DFT results

Within ωB97M-V//ωB97X-D3(BJ), gaseous SePhCl (name: chloro(phenyl)selenium) is found to have a selenium 4p content of the orbital containing the added electron in the relaxed negative ion of 64 %, a chlorine 3p content of the orbital containing the added electron in the relaxed negative ion of 29 % and a root-mean-square (RMS) radius of the orbital occupied by the extra electron in the geometry-optimized anion of 2.0 Å.